Ag₂ZnAsS₄ in #121, in the Cu₂ZnAsS₄ lattice / PBEsol / D(E) averaged from about 0.2 eV below to about 0.2 eV above EF 0.274 states/eV per atom